Calculated properties

Crystal; Symmetry; System; Method; Remark; Result
monoclinic Ni6VTiSc4; C2/m, monoclinic; at 10 GPa; r2SCAN; -; "lattice constant a 8.280 Å; b-axis lattice constant 5.974 Å; cell parameter along the c axis 6.996 Å; mass per unit volume 6.337 g/cm³; average nearest-neighbor distance 2.450 Å; shortest Ti–neighbor distance in the first coordination shell 2.399 Å"
monoclinic ordered InSbSe0.5S0.5Te2; P2/m, monoclinic; -; HSE06+D3(BJ); -; formation energy per atom -0.31 eV per atom
Ga5P2As3; I-4m2; -; PET-OMat-S (machine-learned potential); -; formation energy per atom -0.36 eV per atom
trigonal Al5InP4As2; P3m1, trigonal; -; PET-OMat-S (machine-learned potential); -; formation energy per atom -0.49 eV per atom
cubic LaRa2PO6; Fm-3m, cubic; -; PBEsol; -; "arithmetic mean of the Voigt and Reuss shear moduli 72.86 GPa; aggregate Young's modulus Y (VRH) 187.8 GPa; Poisson's ratio from the Hill-averaged bulk and shear moduli 0.289; polycrystalline longitudinal elastic wave velocity vl 5.388 km/s; S-wave velocity of the polycrystalline material 2.936 km/s"
monoclinic Al3Cu; C2/m, monoclinic; -; LDA; -; "average DOS within approximately ±0.2 eV of the Fermi level 0.348 states/eV per atom; Fermi velocity averaged over the Fermi surface 11.09 10⁵ m/s"
cubic Cd3Ca; Pm-3m, cubic; -; LDA; -; "average DOS within approximately ±0.2 eV of the Fermi level 0.551 states/eV per atom; Fermi velocity averaged over the Fermi surface 7.984 10⁵ m/s"
tetragonal Pt2FeCo; I-4m2, tetragonal; -; HSE06; not the ground state; lowest zone-center optical phonon frequency (negative if imaginary) 116.4 cm^-1
orthorhombic TaHfWC3; Imm2, orthorhombic; -; PBEsol; -; bulk elastic modulus 327 GPa
tetragonal Ga6NbTi; P4/mmm, tetragonal; -; HSE06; -; bulk elastic modulus 125 GPa
orthorhombic MgScTiCSn; Pmmm, orthorhombic; -; MACE-MPA-0 (machine-learned potential); without LO-TO splitting; highest phonon wavenumber at q = 0 (without LO–TO splitting) 462 cm^-1
tetragonal ordered TaW0.5Mo1.5; P4/mmm, tetragonal; -; r2SCAN; -; bulk resistivity at room temperature 4.5 μΩ-cm